DFT results

diamond cubic elemental silicon (No. 227), pair made of a substitutional antimony impurity and chlorine in an interstitial position (Sb_Si–Clᵢ), ground-state configuration in each charge state; HSE06; relaxation volume in charge state 0 29.0 Å^3; biaxial strain coefficient of the defect formation energy ((001) plane, tensile positive), lowest value over all orientations, charge state 0 -240 meV/%; biaxial strain coefficient of the defect formation energy ((001) plane, tensile positive), highest value over all orientations, charge state 0 -204 meV/%; dE_f/dε for uniaxial stress ∥ [110] (ε > 0 in tension, q = 0, min. over orientations) -185 meV/%; highest slope of formation energy vs. tensile strain among defect orientations, uniaxial stress along [110], charge 0 -40 meV/%
beta-gallium sesquioxide (No. 12), pair made of an iron-for-gallium substitution and hydrogen in an interstitial position (Fe_Ga–Hᵢ), ground-state configuration in each charge state; DD-r2SCAN (remark: not checked against measurements); relaxation volume in charge state 0 6.4 Å^3
B1 magnesium monoxide, argon in an interstitial position (Arᵢ), lowest-energy state along the hop path; PBEsol (remark: a rival form or path lies close; not checked against measurements); relaxation volume in charge state 0 34.3 Å^3
monoclinic hafnium(IV) oxide, pair made of an aluminum-for-hafnium substitution and a tin-for-hafnium substitution (Al_Hf–Sn_Hf), ground-state configuration in each charge state; DD-r2SCAN (remark: not checked against measurements); charge-state -3 relaxation volume, Fermi level pinned to the valence band edge 15.0 Å^3; relaxation volume for q = -3, EF at the CBM 11.2 Å^3; sensitivity of the defect formation energy to biaxial tensile strain in the (001) plane, charge state -3, electron chemical potential at the VBM -153 meV/%; rate of change of formation energy with axial tensile strain, stress applied along [100] only, charge -3, electron chemical potential at the valence band maximum -231 meV/%
palladium (No. 225), iodine in an interstitial position (Iᵢ), iodine in its most stable position, adjacent to 10 Pd, with off-site displacement of host Pd; r2SCAN (remark: run without spin, though r2SCAN would give the crystal moments; rough, from a coarse k-mesh); trace of the relaxation volume tensor 37.4 Å^3
CoSi (P213), interstitial He, most stable site, He next to 2 Co and 1 Si; r2SCAN (remark: rough, from a coarse k-mesh); trace of the relaxation volume tensor 8.7 Å^3
zinc-blende GaAs (F-43m), interstitial Ta, in its lowest form at each charge; DD-r2SCAN; charge-state +1 relaxation volume, Fermi level pinned to the valence band edge 14.6 Å^3; relaxation volume for q = +1, EF at the CBM 32.8 Å^3; sensitivity of the defect formation energy to biaxial tensile strain in the (001) plane, charge state +1, electron chemical potential at the VBM -78 meV/%; strain derivative of the defect formation energy for uniaxial stress along [110] (tensile strain positive), charge state +1, EF at the VBM, minimum over defect orientations -48 meV/%; maximum strain derivative of the defect formation energy over orientations, uniaxial tension along [110], charge state +1, Fermi level at the VBM -29 meV/%
3C-SiC (F-43m), Ge on Si's site next to a vacancy of Si, in the lowest form on its migration path; PBEsol (remark: a rival form or path lies close; not checked against measurements); charge-state -1 relaxation volume, Fermi level pinned to the valence band edge 5.0 Å^3; relaxation volume for q = -1, EF at the CBM 5.6 Å^3
alpha-quartz silicon(IV) oxide (No. 154), pair made of a magnesium-for-silicon substitution and a sulfur-for-oxygen substitution (Mg_Si–S_O), ground-state configuration in each charge state; r2SCAN (remark: not checked against measurements); relaxation volume in charge state 0 12.7 Å^3; dE_f/dε for biaxial strain in the (001) plane, tension positive, q = 0 -15 meV/%; dE_f/dε for uniaxial stress ∥ [100] (ε > 0 in tension, q = 0, min. over orientations) -71 meV/%; highest slope of formation energy vs. tensile strain among defect orientations, uniaxial stress along [100], charge 0 34 meV/%
zinc-blende InP (F-43m), N on P's site next to a vacancy of P, in its lowest form at each charge; r2SCAN; charge-state +1 relaxation volume, Fermi level pinned to the valence band edge -32.4 Å^3; relaxation volume for q = +1, EF at the CBM -18.7 Å^3; (dE_f/dε_∥)_min over orientations, (001) biaxial strain, tension positive, q = +1, EF = E_VBM 75 meV/%; (dE_f/dε_∥)_max over orientations, (001) biaxial strain, tension positive, q = +1, EF = E_VBM 172 meV/%; strain derivative of the defect formation energy for uniaxial stress along [110] (tensile strain positive), charge state +1, EF at the VBM, minimum over defect orientations 14 meV/%; maximum strain derivative of the defect formation energy over orientations, uniaxial tension along [110], charge state +1, Fermi level at the VBM 123 meV/%
MoN (Pnma), interstitial B, another low site, B takes a site of N and pushes that atom out, B next to 6 Mo, host N displaced off the lattice sites, 0.07 Å from the nearest ideal N site; r2SCAN (remark: rough, from a coarse k-mesh); trace of the relaxation volume tensor 12.4 Å^3
cubic yttrium sesquioxide, pair made of a calcium-for-yttrium substitution and a nitrogen-for-oxygen substitution (Ca_Y–N_O), ground-state configuration in each charge state; r2SCAN (remark: not checked against measurements); charge-state -1 relaxation volume, Fermi level pinned to the valence band edge 6.0 Å^3; relaxation volume for q = -1, EF at the CBM 1.7 Å^3